Calculated properties

At the rev-vdW-DF2 level, a gold substitutional on germanium (Au_{Ge}) in GeClBr in Pmn2_1, orthorhombic (1 in 8) shows a substitution energy of 2.00 eV.
According to PBEsol, the (010) face of Ca2Fe2Ge2N in C2/m, monoclinic (7.9 Å film) has a work function of 3.85 eV.
At the PBEsol level, neutral aluminum on the chromium site (Al_{Cr}) in Ti2CrCoPt2Al2 in P-4m2, tetragonal (32-atom cell) shows a mean outward shift of the defect site's first shell of neighbours of 0.082 Å and a largest shift of a host atom of 0.085 Å.
At the PBEsol level, the (110) face of La5Au intermetallic in P4/mmm, tetragonal (10.5 Å film) shows a work function of 2.94 eV.
According to PET-OMat-S (machine-learned potential), Ti7Nb3 intermetallic in C2/m, monoclinic has a volume of 17.4 Å³ per atom.
At the BLYP+D3(BJ) level, a lithium substitutional on sulfur (Li_{S}) in gallium(II) sulfide in R-3m, rhombohedral (1 in 14) (remark: doubtful: the moment doesn't fit the electron count, so bands are partly filled on this k-mesh) shows a net spin moment of the cell of 0.729 μB and a largest spin moment on one atom of 0.105 μB.
At the BEEF-vdW level, La5Pd2Ga intermetallic in Fmmm, orthorhombic shows a density of states within about 0.4 eV of the Fermi level of 1.263 states/eV per atom.
According to PBEsol, titanium vanadium silicide (TiVSi4) in C2/m, monoclinic (remark: without LO-TO splitting) has a highest zone-center phonon frequency of 467 cm⁻¹.